formula, space group, functional, volume [Å³ per atom]
cubic Rb₂TeI₆, No. 225, BEEF-vdW, 48.3